First-principles data

| Formula | Space group | Functional | ZnS–MgS mixing energy (F$\bar{4}$3m endmembers as reference) [meV per atom] |
|---|---|---|---|
| cubic MgZn$_{3}$S$_{4}$ | P$\bar{4}$3m, #215 | WC | 11.86 |